NbMoCN (P3m1) was studied in SevenNet-0 (machine-learned potential), where its bulk modulus B0 equals 336 GPa.
HfSiC2 (P3m1) ([1-100] axis strained uniaxially by +1%) was studied in LDA, where its volume per atom equals 12.8 Å³ per atom.
Within rigid-ion Morse (force field), SrCaO2 (P4/mmm) is found to have a ΔE_mix vs. Fm-3m SrO and Fm-3m CaO of 56.44 meV atom⁻¹.
In the lab, TiAl3 (I4/mmm) shows a formation enthalpy of -145.2 kJ/mol (from fcc Al and alpha-Ti). titanium trialuminide (P4/mmm) was studied in PBEsol, where its E_f equals -0.18 eV/atom.